Within r²SCAN+rVV10//rev-vdW-DF2, Si2Cl6* splitting into 2 SiCl3* on Si-terminated TaSi2(10-12) precovered with 7.9 Cl per nm² (1.53 nm² cell) (remark: the same calculation in rev-vdW-DF2 missed its lab check on clean surfaces' barriers; the surface itself rearranges; the layer rearranges into a lower form than its reference; an adsorbed state may be short-lived; the barrier may be too high, as the path starts above the reactants' lowest state; counts from the reactant's rearranged layer; the top may be too high, as its layer is in a higher form than the reactant's; may include a further rebuilding of the surface; DFT didn't follow the whole path) is found to have an activation barrier from the adsorbed reactant of 2.98 eV.